Simulation summary

a peroxide defect formed by hole self-trapping (charge state +2) in a-InGaZnO4 (cooling rate 3 K/ps) (on atoms within a few Å of an O site at the top of the valence band, originally bonded to Ga at 1.86 Å, Zn at 2.01 Å, Ga at 2.08 Å, Zn at 2.16 Å) was studied in r2SCAN meta-GGA (remark: a learned potential made the glass; not checked against measurements, and a related check on crystals missed; one site in one model; includes a lasting rearrangement of the glass; the holes would rather be in the valence band), where its (0/+2) level's depth below the conduction band minimum equals 1.51 eV and its (0/+2) level relative to the valence band maximum equals -0.07 eV.
Within DD-PBE0, O at an interstitial site in amorphous In-Ga oxide (In:Ga = 2:1 at. ratio) (where, in charge state 0, a peroxide bond joins an O lying 1.96 and 2.23 Å from two Ga atoms to an O lying 1.96 Å from Ga and 2.28 Å from In) (remark: a learned potential made the glass; not checked against measurements, and a related check on crystals missed; one site in one model) is found to have a (-2/0) level's depth below the conduction band minimum of 1.08 eV and a (-2/0) level relative to the valence band maximum of 2.13 eV.